According to LMBJ, InGaBP3 in Imm2 has a calculated bandgap of 1.14 eV.
According to r2SCAN, CrCoNi2 in P4/mmm has a calculated bandgap of 0.00 eV.
According to HSE06, BaSrAuBi in F-43m has a calculated bandgap of 0.74 eV.
According to N12, ThSe2Cl2 in C2/m ((001) in-plane biaxial strain of +3%) has a calculated bandgap of 1.03 eV.